First-principles data

When the removal of one chlorine atom from an isolated TiF2Cl2 molecule to leave TiF2Cl is calculated with PBE0-D3(BJ)//ωB97X-D3(BJ) (remark: not checked against measurements), the BDE at 0 K is 3.91 eV.